DFT results

| Formula | Symmetry | Functional | Result |
|---|---|---|---|
| TlAgMgCdSe4 | P-42c | r2SCAN | theoretical density 5.60 g/cm^3; E_compound − E_competing phases 17 meV atom⁻¹; E_coh 2.90 eV atom⁻¹ |
| CaTi8O6 | P2/m | r2SCAN | theoretical density 4.47 g/cm^3; E_compound − E_competing phases 50 meV atom⁻¹; E_coh 6.09 eV atom⁻¹; total DOS at the Fermi energy 0.25 per eV per atom |
| Eu3FeO6 | Cmc21 | r2SCAN+U | theoretical density 7.14 g/cm^3; E_compound − E_competing phases 2 meV atom⁻¹ |
| ZnSnTeO6 | P312 | r2SCAN | theoretical density 6.43 g/cm^3; E_coh 4.07 eV atom⁻¹ |
| Mg2Sn7Te10 | R-3m | r2SCAN | theoretical density 5.67 g/cm^3; E_compound − E_competing phases 50 meV atom⁻¹; E_coh 2.95 eV atom⁻¹; total DOS at the Fermi energy 0.41 per eV per atom |
| Ca2YAgAsBr5 | P-3m1 | r2SCAN+rVV10 | theoretical density 4.24 g/cm^3; E_compound − E_competing phases 29 meV atom⁻¹; E_coh 4.12 eV atom⁻¹ |
| Ca7BiGa16Se16S16 | P2 | r2SCANh | theoretical density 4.14 g/cm^3; E_compound − E_competing phases 46 meV atom⁻¹ |
| InGa2AlO6 | Pna2_1 | r2SCAN+rVV10 | theoretical density 5.93 g/cm^3; E_compound − E_competing phases 41 meV atom⁻¹ |